DFT results

formula; symmetry; system; functional; result
S₁₂Ta₇; #58; -; r2SCAN+rVV10; volume 18.5 Å³/atom
orthorhombic iron ditelluride; -; Mn_Fe defect; the study of a defect (r2SCAN, along one configuration coordinate); room-temperature width of the acceptor's emission band 0.17 eV
zinc cyanamide; #122; -; first-order quasi-harmonic phonons in HSE06 (with r2SCAN's k-mesh correction); highest thermal expansion in any direction at 300 K by HSE06 4.0 10⁻⁶/K
Bi₃Br₂NaO₄ (1 0 4) surface; #38; -; DFT (r2SCAN); surface energy 0.51 J/m2
ordered Mg₀.₇₅Zn₀.₂₅S (2 1 1) surface; #215; -; DFT (r2SCAN); surface energy 0.89 J/m2
Ho5AsTe5; C2/m; -; r2SCAN+rVV10; energy of formation -1.68 eV/atom
AgB₁₆Pt₁₅; #8; -; DFT (r2SCAN); "density 14.27 g/cm³; energy above competing phases 53 meV/atom; cohesive energy 6.00 eV/atom; states at Fermi level 0.14 per eV per atom"
Ba2PdGa; R3m; -; r2SCAN+rVV10; volume 38.1 Å³/atom
ordered CuIn₀.₀₆₂₅Ga₀.₉₃₇₅TeS; #1; -; HSEsol; calculated band gap 1.66 eV
Y2Si2O7; P21/m; interstitial C; the study of a defect (r2SCAN, against HSE06's band edges); "defect's formation energy in mid-gap, under the growth that favours it 5.60 eV; interstitial's formation energy in mid-gap, from its element 5.60 eV"
stannite-type copper zinc silicon selenide; -; -; r2SCAN+rVV10; energy of formation -0.47 eV/atom
La4NiSi5O18; P1; -; r2SCAN0; calculated band gap 3.47 eV
Cu₇Ga₅; #2; -; DFT (r2SCAN); bulk modulus 127 GPa
Pd2BiTe; P-6m2; (11-20) surface; RPBE; surface energy 0.42 J/m2
FeO₄Sr₂; #139; -; DFT (r2SCAN); "shear modulus 71 GPa; Young's modulus 179 GPa"
Bi₅CoFe₄O₁₅; #1; -; DFT (r2SCAN); energy of formation -1.44 eV/atom
TiFe14Ge; Cmmm; -; DFT (r2SCAN); net moment 2.14 μB/atom
MoSi2-type Al₂Os; -; -; r2SCAN-L; volume 13.8 Å³/atom
Nb3GaC2; P63/mmc; (0001) surface; RPA, on RPBE's structures; adsorption energy of CO in the RPA -2.13 eV
CdSc₂Se₄; #227; -; a search for surface states (r2SCAN+rVV10); calculated semilocal surface band gap 0.66 eV
Hf3Zn3N; Fd-3m; interstitial B; DFT (r2SCAN); "binding energy of one added B atom 0.64 eV; volume that one added B atom takes up 7.5 Å³; change of the cell's net moment with one B atom added 0.00 μB"
Ho₆O₁₂W; #148; -; DFT (r2SCAN); "density 9.03 g/cm³; energy above competing phases -15 meV/atom"
Ge₂Mg₆Si; #71; -; r2SCAN+rVV10; volume 21.2 Å³/atom
Zn2Si2As3P; C2; -; hybrid DFT (HSE06); volume 21.0 Å³/atom